DFT results

Task: estimate the r²SCAN result for a thin film exposing the (110) face of La₅AgZn₄ (about 8 Å thick, with copper in place of the outermost silver).
Answer: density of electronic states g(E) within roughly 0.2 eV on either side of the Fermi level 0.869 states/eV per atom